According to DD-r2SCAN, an Au–Si defect pair (Au_Si–Siᵢ) in Si (net spin 0 μB at charge +1 and 1 μB at charge 0) (remark: it has rearranged away from the named sites; one charge is never the lowest (negative U); from an extrapolated curve; such values missed their lab check) has a reorganisation energy λ for q = 0, starting at the q = +1 equilibrium geometry of 0.14 eV.
At the HISS level, a P–P defect pair (P_Si–P_Si) in α-quartz SiO₂ (P3₂21, no. 154) (net spin 1 μB at charge +1 and 0 μB at charge 0) (remark: one charge is never the lowest (negative U); such values missed their lab check) shows a reorganisation energy λ for q = +1, starting at the q = 0 equilibrium geometry of 2.19 eV and a reorganisation energy λ for q = 0, starting at the q = +1 equilibrium geometry of 2.69 eV.